Computed values

crystal, symmetry, system, theory, remark, result
GeSiN2O, Cc, -1.5% biaxial strain in the (010) plane, DFT-LDA, doubtful, hole effective mass (harmonic mean over directions) 2.159 m_0
Mn2CuAgIn8, P422, -, PW91, -, DOS within ~0.4 eV of E_F 0.483 states/eV per atom; largest on-site spin moment 3.578 μ_B